DFT results

* Al3Sc (Pm-3m, no. 221), substitutional Cu solute on the Al site at a coherent (111) twin boundary, reflection twin, referenced to its site in the bulk: RPBE on rescaled r²SCAN geometries (VASP) (remark: not checked against measurements) site energy at 0.0 Å from the fault center with 8 Al and 4 Sc neighbors -0.093 eV, site energy at 2.3 Å from the fault center with 8 Al and 4 Sc neighbors 0.034 eV
* Rh (Fm-3m), solute Ru on the (111) surface, unreconstructed, with the B step (close-packed, with a triangular microfacet), on the vicinal (332) surface with terraces 12.3 Å wide, one Ru per 8.0 Å of step, relative to Ru in place of a top-layer Rh atom in the terrace's middle: RPBE on rescaled PBEsol geometries (remark: not checked against measurements; relaxed with another moment than this method's) relative energy of the solute on a step-edge Rh lattice site 0.12 eV, substitutional site energy at a surface-layer Rh position at the step bottom -0.24 eV, E_site (solute adatom attached to the step, μ_Rh = E_bulk per atom) 0.80 eV, energy of the terrace adatom site, with the extra Rh atom at its bulk chemical potential 1.61 eV
* Au (Fm-3m, no. 225), substitutional Be solute on the Au site at a coherent (111) twin boundary, referenced to the corresponding site in the bulk crystal: r²SCAN (VASP) (remark: not checked against measurements; a lower structure may be missing) E_seg (hexagonal stacking, 0.0 Å from the fault midplane) 0.009 eV, E_seg (cubic stacking, 2.4 Å from the fault midplane) 0.000 eV, E_seg (cubic stacking, 4.8 Å from the fault midplane) -0.006 eV
* CdSe (P63mc, no. 186), Li_Cd at the (0001) I2 stacking fault, charge state -1, relative to its bulk site on the lower-energy side of the polar fault: r²SCAN (VASP) (remark: not checked against measurements; uncertain by about 0.01 eV from the potential step across the fault) E_seg (cubic stacking, 0.4 Å from the fault midplane toward the cation face) 0.021 eV, relative defect energy ΔE at a cubic (k) site 3.1 Å from the fault mid-plane towards the anion-polar face 0.044 eV, site energy at 4.0 Å from the fault center toward the cation face (hexagonal stacking) 0.003 eV, site energy at 11.1 Å from the fault center toward the cation face (hexagonal stacking) 0.001 eV
* BP (F-43m, no. 216), substitutional As solute on the B site at a coherent (111) twin boundary, rotation twin, q = 0, ΔE = E(defect at twin) − E(defect in bulk): r²SCAN (VASP) (remark: not checked against measurements) site energy at 1.0 Å from the fault center toward the anion face (hexagonal stacking) 0.181 eV, E_seg (cubic stacking, 1.6 Å from the fault midplane toward the cation face) -0.038 eV, relative defect energy ΔE at a cubic (k) site 3.6 Å from the fault mid-plane towards the anion-polar face 0.136 eV, E_seg (cubic stacking, 4.3 Å from the fault midplane toward the cation face) 0.079 eV, E_seg (cubic stacking, 6.9 Å from the fault midplane toward the cation face) 0.013 eV